GGA-PBEsol predicts that hexagonal Rh3Ru4 [P63/m, #176] has a DOS within ~0.4 eV of EF of 1.002 states/eV per atom, a G_Hill of 168.7 GPa, a VRH Young's modulus of 431.5 GPa, an elastic constant C11 of 574.8 GPa, an elastic constant C12 of 197.6 GPa and an elastic constant C13 of 183.1 GPa.